| Crystal | Case | Method | Remark | Result |
|---|---|---|---|---|
| clean Si0.25Ge0.75(001)-(2×1), coherently strained to the Si lattice constant (−3.0%) | reaction BH3(g) → BH2* + H* (dissociative adsorption) at the two atoms of one dimer (bare Si and bare Si), 2.36 nm² simulation cell | r2SCAN+rVV10 | one random arrangement of the alloy | d(B-Si) of the new bond, product 1.94 Å; d(H-Si) of the new bond, product 1.50 Å |
| amorphous phase of In-Ga-Zn-O with 2:1:1 cation stoichiometry | O atom (bonded to 2 In, 1 Ga and 1 Zn; 2.71 Å from the defect) at an O vacancy (charge +2; the missing O was bonded to 3 In; nearest metals In at 2.2 Å, In at 2.5 Å, Ga at 2.7 Å, Zn at 2.7 Å and Zn at 2.8 Å) | r2SCAN | such values missed their lab check; a learned potential made the glass; includes a lasting rearrangement of the glass | ¹⁷O C_Q 2.32 MHz; ηQ 0.55 |